PET-OMat-S (machine-learned potential) gives AgAuCdSiS₄ in #82 (remark: doubtful: the cell and its end members may not have kept one structure) a ΔE_mix vs. I-42m Ag₂CdSiS₄ and I-42m Au₂CdSiS₄ of -0.571 meV per atom.